Calculated properties

amorphous In-Ga-O with In:Ga = 2:1, Ga atom (bonded to 5 O; 3.05 Å from the defect) at interstitial H (charge -1; as a hydroxyl; nearest metals In at 2.4 Å, In at 2.6 Å, In at 2.7 Å, In at 2.8 Å and Ga at 3.1 Å) / HSE06 on r²SCAN geometries (remark: such values missed their lab check; a learned potential made the glass; metals trap two of the electrons, and in HSE06 such forms are almost never as stable as charge +1) / ⁷¹Ga QCC (C_Q) 16.0 MHz
amorphous Al2O3 surface with an OH density of 7.2 nm⁻², reaction O-H* + Hf(NMe2)4 → O-Hf(NMe2)3* + HNMe2 (Hf(NMe2)4 = tetrakis(dimethylamido)hafnium) at a full inhibitor layer of acetic acid (bound by AcOH + OH* → C2H3O2* + H2O; 5.4 per nm²), less one molecule per cell,, 1.11 nm² of surface per supercell / HSE06-D3(BJ)//r²SCAN+rVV10 (remark: not checked against measurements; from a constrained structure, not a true saddle; one patch of a glass that a learned potential made; the reference layer relaxed to a lower form; the slab has a lower form) / transition-state energy relative to the separated reactants 1.30 eV / E_TS − E_IS, with the adsorbed state as initial state (IS) 2.31 eV
two-atom system of uncharged K and Ir in free space, ΔE = E_pair − ΣE_atom, lowest electronic state identified / scalar-relativistic Hartree-Fock (remark: not checked against measurements) / pair interaction energy at an interatomic distance of 0.7 Å 649.0 eV / pair interaction energy at an interatomic distance of 0.8 Å 386.2 eV / pair interaction energy at an interatomic distance of 0.9 Å 234.2 eV
substitutional Ir on the W site in amorphous W4N, avg. over sites / PBEsol on r²SCAN geometries (remark: not checked against measurements; a learned potential made the glass; sites were chosen for an easy hop of the host's atom) / energy gained on bringing a W vacancy from far away to a neighbouring site 0.08 eV / vacancy-mechanism activation energy referenced to W self-diffusion, ΔE_m − E_b with E_b positive for attraction 0.06 eV
the aqueous conversion of [Ga(NH3)4(H2O)2]³⁺ (octahedral, singlet) to [Ga(NH3)4(H2O)]³⁺ (trigonal bipyramidal, singlet), balanced by liquid water / ωB97M-V/SMD//B3LYP-D4 with no outer waters (remark: not checked against measurements) / ΔG°(25 °C) 12.3 kJ/mol
amorphous Ga-Zn oxide (Ga:Zn = 1:5), Zn atom (neighbours O at 1.94, 1.97, 2.01 and 2.08 Å; nearest metal Zn at 2.86 Å; 4.21 Å from the defect) at interstitial H (charge 0; as H on metal; nearest metals Zn at 1.7 Å, Zn at 1.8 Å, Zn at 3.0 Å, Zn at 3.2 Å and Zn at 3.3 Å) / LAK on r²SCAN geometries (remark: a learned potential made the glass; this form is never the stable one in HSE06) / spin-up minus spin-down s-electron count in the atomic PAW sphere -0.002 electrons / p-projected spin density integrated over the atomic PAW sphere 0.000 electrons / d-projected spin population within the atomic PAW sphere 0.006 electrons
SiMeCl3 adsorbed on a free monolayer of MoS2, coverage 0.72 per nm², intact / ωB97M-V//r²SCAN+rVV10 (remark: not checked against measurements) / adsorption energy (negative if bound) -0.47 eV
two-atom system of uncharged Rh and Re in free space, ΔE = E_pair − ΣE_atom, lowest electronic state identified / scalar-relativistic ωB97M-V (remark: not checked against measurements) / pair interaction energy at an interatomic distance of 0.4 Å 7624.1 eV / pair interaction energy at an interatomic distance of 0.45 Å 5281.3 eV / pair interaction energy at an interatomic distance of 0.5 Å 3728.2 eV / pair interaction energy at an interatomic distance of 0.6 Å 2004.6 eV / pair interaction energy at an interatomic distance of 0.7 Å 1145.7 eV / pair interaction energy at an interatomic distance of 0.8 Å 665.9 eV
p(2×1)-O/Mo(110) (0.5 ML, threefold hollow), F atom (bonded to Mo; F-Mo 1.86 Å) of intact adsorbed MoF6, adsorbate coverage of 0.89 per nm² / r²SCAN ΔSCF on r²SCAN+rVV10 geometries (remark: its lab check passed, but had no case like this; partly dissociated, with a bond stretched by over 18%; at best metastable, as a reacted form is lower; a bond of the surface opens) / F 1s BE (vs. E_F, one-point calibration to experiment) 683.40 eV
Co at the coincidence interface between Ru(0001) and β-Si3N4(0001), one solute per 1.58 nm² of interface, lattice-matched at 25:3 surface cells with a 30° twist, mismatch strain of 2.6% and 2.6% taken up by Si3N4 / DFT-PBEsol (remark: the same calculation in r2SCAN missed its lab check; an idealized interface, with no sites tried inside the Si3N4; includes a transfer of charge that parted faces wouldn't have) / Rice-Wang change in work of separation per solute atom, solute on the Si3N4 fracture surface (negative if embrittling) 1.50 eV
a-In–Ga–Zn–O with cation ratio In:Ga:Zn = 2:1:2, metal atom (of those within 4 Å) whose 1s level changes most at interstitial H (charge +1) / HSE06 on r²SCAN geometries (remark: such values missed their lab check, which had only other elements; a learned potential made the glass; some sites include a lasting rearrangement of the glass) / mean magnitude of the ¹¹⁵In quadrupolar coupling constant C_Q over 6 sites where that atom is In 227 MHz / minimum magnitude of the ¹¹⁵In quadrupolar coupling constant C_Q over 6 In sites 142 MHz / ¹¹⁵In C_Q magnitude (max. of 6 In sites) 357 MHz / standard deviation (1σ) of the magnitude of the ¹¹⁵In quadrupolar coupling constant C_Q over 6 In sites 88 MHz / mean magnitude of the ¹¹⁵In quadrupolar coupling constant C_Q over the 3 sites coordinated by 5 O 281 MHz / mean magnitude of the ¹¹⁵In quadrupolar coupling constant C_Q over the 3 sites coordinated by 6 O 172 MHz
α-cristobalite SiO2 (101) with silanol number α_OH = 4.9 nm⁻² (single silanols), C atom (in C3H10HfNO2; bonded to 3 H and C) of the adsorbed product of the step O-Hf(NEtMe)2(OH)* + H2O → O-Hf(NEtMe)(OH)2* + HNEtMe (earlier: Hf(NEtMe)4 binds at O-H and loses NEtMe as HNEtMe, then H2O replaces the grafted group's NEtMe with OH, releasing HNEtMe), adsorbate coverage of 0.61 per nm² / PBEsol ΔSCF on r²SCAN+rVV10 geometries (remark: its lab check passed, but had no case like this; the product may have lower forms) / carbon 1s ionisation energy referred to the adsorbate-free surface's vacuum level after calibration against a single measured line 290.32 eV